First-principles data

formula, system, functional, remark, electric quadrupole coupling constant C_Q of the O-17 nucleus [MHz]
"InGaZnO₄ (amorphous, quench rate = 3 K/ps)", "O atom (bonded to 1 In, 1 Ga and 2 Zn; 2.77 Å from the defect) at an O vacancy (charge 0; the missing O was bonded to 3 Ga; nearest metals Ga at 1.7 Å, Ga at 1.9 Å, Ga at 2.4 Å, Ga at 2.8 Å and Zn at 3.3 Å)", LAK on r²SCAN geometries, such values missed their lab check; a learned potential made the glass, -3.82